DFT results

formula & space group & system & theory & remark & result \\
\hline
GaGe2Bi & I-42d, no. 122 & (110)-oriented surface, film thickness 8.5 Å & TM & - & E_vac − EF 4.25 eV \\
SnS2 (tin disulfide) & R-3m, no. 166 & yttrium atom occupying a tin lattice site (site 1 of 2), 1 out of 12 & HSEsol & doubtful & net magnetic moment of the simulation cell (spin only) 0.248 μ_B; largest local magnetic moment (spin contribution) 0.026 μ_B \\